Computed values

Mo$_{2}$P$_{3}$ [C2/m] by r2SCAN meta-GGA => number of 4d electrons per molybdenum atom in filled states 5.4, occupied Mo 4d band centre relative to E$_{F}$ -3.01 eV, number of 3p electrons per phosphorus atom in filled states 3.4, occupied P 3p band centre relative to E$_{F}$ -3.84 eV
Sr4MnSn3O12 [Im-3m] by r2SCAN+U => number of 2p electrons per oxygen atom in filled states 5.2, occupied O 2p band centre relative to the VBM -2.16 eV
Ti$_{4}$C$_{2}$AsTe [P$\bar{6}$m2] by r2SCAN meta-GGA => number of 3d electrons per titanium atom in filled states 2.9, occupied Ti 3d band centre relative to E$_{F}$ -2.52 eV, number of 2p electrons per carbon atom in filled states 3.4, occupied C 2p band centre relative to E$_{F}$ -3.32 eV, number of 4s electrons per arsenic atom in filled states 1.6, occupied As 4s band centre relative to E$_{F}$ -11.01 eV
PtCd$_{4}$ [Im$\bar{3}$m] by r2SCAN meta-GGA => number of 5d electrons per platinum atom in filled states 9.4, occupied Pt 5d band centre relative to E$_{F}$ -3.22 eV, number of 4d electrons per cadmium atom in filled states 10, occupied Cd 4d band centre relative to E$_{F}$ -8.93 eV
Rb$_{3}$AcBi$_{2}$O$_{6}$ [P$\bar{3}$m1] by r2SCAN meta-GGA => number of 4p electrons per rubidium atom in filled states 5.9, occupied Rb 4p band centre relative to the VBM -9.68 eV, number of 6s electrons per bismuth atom in filled states 1.4, occupied Bi 6s band centre relative to the VBM -8.09 eV, number of 6p electrons per bismuth atom in filled states 1.8, occupied Bi 6p band centre relative to the VBM -2.47 eV
Sr2Ni3Ge2 [Pmma] by r2SCAN meta-GGA => number of 3d electrons per nickel atom in filled states 9.0, occupied Ni 3d band centre relative to E$_{F}$ -1.78 eV, number of 4s electrons per germanium atom in filled states 1.6, occupied Ge 4s band centre relative to E$_{F}$ -8.93 eV, number of 4p electrons per germanium atom in filled states 3.6, occupied Ge 4p band centre relative to E$_{F}$ -2.90 eV
ordered GeTe$_{0.5}$Se$_{0.5}$ [Pm] by r2SCAN+rVV10 => number of 4s electrons per germanium atom in filled states 1.9, occupied Ge 4s band centre relative to E$_{F}$ -7.70 eV, number of 4p electrons per germanium atom in filled states 2.1, number of 5s electrons per tellurium atom in filled states 1.8, occupied Te 5s band centre relative to E$_{F}$ -11.86 eV, number of 5p electrons per tellurium atom in filled states 4.1
MnIrAsO$_{6}$ [P$\bar{3}$1c] by r2SCAN+U => number of 3d electrons per manganese atom in filled states 5.1, occupied Mn 3d band centre relative to E$_{F}$ -3.08 eV, number of 5d electrons per iridium atom in filled states 6.5, occupied Ir 5d band centre relative to E$_{F}$ -4.21 eV, number of 4s electrons per arsenic atom in filled states 0.7, occupied As 4s band centre relative to E$_{F}$ -10.36 eV
NiInZrSe$_{3}$ [Cmcm] by r2SCAN meta-GGA => number of 4p electrons per selenium atom in filled states 4.6, occupied Se 4p band centre relative to E$_{F}$ -3.64 eV
Hf$_{3}$CoNi$_{2}$Al$_{3}$ [P$\bar{6}$2m] by r2SCAN meta-GGA => number of 3p electrons per aluminum atom in filled states 2.4, occupied Al 3p band centre relative to E$_{F}$ -3.14 eV
Ba$_{2}$PCl [R$\bar{3}$m] by r2SCAN+rVV10 => number of 5p electrons per barium atom in filled states 6.0, occupied Ba 5p band centre relative to the VBM -12.73 eV, number of 3p electrons per phosphorus atom in filled states 5.0, occupied P 3p band centre relative to the VBM -0.32 eV, number of 3p electrons per chlorine atom in filled states 5.8, occupied Cl 3p band centre relative to the VBM -4.59 eV
K$_{2}$CuAuBr$_{6}$ [I4/mmm] by r2SCAN+rVV10 => number of 3p electrons per potassium atom in filled states 6.0, occupied K 3p band centre relative to the VBM -13.50 eV, number of 3d electrons per copper atom in filled states 9.6, occupied Cu 3d band centre relative to the VBM -1.98 eV, number of 5d electrons per gold atom in filled states 9.3, occupied Au 5d band centre relative to the VBM -4.19 eV